DFT results

Calculations on Be on Ga's site next to S on N's site in wurtzite GaN (P63mc) (in its lowest form at each charge) with r²SCAN (remark: not checked against measurements) yield a V$_{rel}$ (q = 0) of 4.5 Å^3, a formation energy sensitivity to equibiaxial tensile strain in the (001) plane for the defect with charge 0, ∂E$_{form}$/∂ε of -88 meV/%, a strain derivative of the defect formation energy for uniaxial stress along [100] (tensile strain positive), charge state 0, minimum over defect orientations of -39 meV/% and a maximum ∂E$_{form}$/∂ε over orientations, uniaxial tension along [100] with lateral relaxation, charge state 0 of -11 meV/%.